crystal; symmetry; functional; remark; formation energy [eV/atom]
Sr3AuIn3Ge2; No. 189; HSE06 hybrid DFT; doubtful: it includes the strain energy of another functional's geometry; -0.59